{"compound": "Y2GaAlN4", "space_group": "C2/m", "system": "+1% [010] uniaxial strain", "method": "PBEsol", "hole effective mass (harmonic mean over directions) [mₑ]": 0.520, "strain energy [meV atom⁻¹]": 0.523, "tension-positive uniaxial stress [GPa]": 1.493}
{"compound": "Y2Zr2O7", "space_group": "Fd-3m", "system": "+2.4% uniaxial strain along [001]", "method": "HSE06", "calculated electronic band gap [eV]": 4.4}
{"compound": "Sn3S2Te", "space_group": "Immm", "method": "PBEsol", "atomic volume [A^3/atom]": 26}
{"compound": "K6ZnCdH10", "space_group": "I-42m", "method": "r²SCAN", "hole effective mass (harmonic mean over directions) [mₑ]": 2.179}
{"compound": "C22H18B2", "space_group": "P21/c", "method": "vdW-DF2", "remark": "doubtful", "CBM effective mass [mₑ]": 2.21}
{"compound": "CaGeS2O8", "space_group": "R-3m", "method": "HSE06", "calculated lowest direct band-gap energy E_dir [eV]": 5.275}
{"compound": "In2AlAs3", "space_group": "P-3m1", "method": "PET-OMAD-S (machine-learned potential)", "remark": "without LO-TO splitting", "highest phonon wavenumber at q = 0 (without LO–TO splitting) [1/cm]": 207}
{"compound": "Rh2O3(II)-type Fe2O3", "space_group": "Pbcn", "system": "+1% [100] uniaxial strain", "method": "r²SCAN", "largest Fe–ligand distance in the first coordination shell [Å]": 2.185, "mean strain normal to the load axis [%]": -0.310}
{"compound": "CdSnAsP", "space_group": "P1", "method": "PBEsol", "atomic volume [A^3/atom]": 26}
{"compound": "CrMnAs2", "space_group": "Pmn21", "method": "MACE-MPA-0 (machine-learned potential)", "atomic volume [A^3/atom]": 15}
{"compound": "Li4Ba2SrCaP4", "space_group": "C2/m", "system": "+0.75% [100] uniaxial strain", "method": "PET-OMat-S (machine-learned potential)", "strain energy [meV atom⁻¹]": 0.205, "tension-positive uniaxial stress [GPa]": 0.386}
{"compound": "Cu2CdGeS2Te2", "space_group": "Fmm2", "system": "-0.75% [001] uniaxial strain", "method": "SOGGA", "atomic volume [A^3/atom]": 23}
{"compound": "Ti2Sn", "space_group": "P63/mmc", "system": "under +1.2% shear between [1-100] and [0001]", "method": "LDA", "remark": "doubtful: the average over energy may be far from the value at the Fermi level itself, and can even change the other way", "density of states N(E) averaged over approximately E_F ± 0.2 eV [states/eV per atom]": 0.664}
{"compound": "Cu2ZnSiS2Se2", "space_group": "Fmm2", "system": "8 GPa", "method": "HSE06", "calculated electronic band gap [eV]": 2.4}
{"compound": "Ti2VAu", "space_group": "Ama2", "method": "HSE06", "lowest optical-branch frequency at the BZ center (negative for an imaginary mode) [1/cm]": 107.5}
{"compound": "CaLaZn", "space_group": "I4mm", "method": "r²SCAN+rVV10", "density of states N(E) averaged over approximately E_F ± 0.2 eV [states/eV per atom]": 0.854, "average band velocity magnitude at E_F [10⁵ m/s]": 2.844}